monoclinic (P21/c) ZrO2 with Mg on 6.25% of the cation sites and compensating vacancies on 3.12% of the O sites (clamped to the polar phase's (001) plane at 0% biaxial strain, in its own lowest orientation, one quasi-random Zr30Mg2O62 cell) was studied in r²SCAN+rVV10 (remark: not checked against measurements), where its calculated E_gap (counting any defect levels) equals 4.06 eV. the surface dissociation step CN(ad) → C(ad) + N(ad) on CoSi(100), Co/Si termination was studied in RPBE//rev-vdW-DF2 (remark: not checked against measurements; the surface itself rearranges), where its surface reaction energy ΔE, each adsorbate in its own cell equals 1.53 eV. An O atom (bonded to 1 In and 2 Zn at 1.89 to 2.12 Å) in amorphous In-Zn-O with In:Zn = 1:3 (pristine, quenched model 4) was studied in r²SCAN with semicore states (remark: such values missed their lab check; a learned potential made the glass), where its C_Q(¹⁷O) equals -3.68 MHz. Within binary-encounter-Bethe (BEB) theory on Hartree-Fock orbitals with an ωB97M-V threshold, gaseous GaMe2(iPr) (name: isopropyldimethylgallium) (remark: not checked against measurements) is found to have an electron-impact total ionization cross section (TICS) at 70 eV of 17.4 Å², an electron-impact total ionization cross section (TICS) at 100 eV of 16.9 Å², an electron-impact total ionization cross section (TICS) at 200 eV of 13.4 Å², an electron-impact total ionization cross section (TICS) at 500 eV of 8.01 Å² and an electron-impact total ionization cross section (TICS) at 1000 eV of 4.93 Å².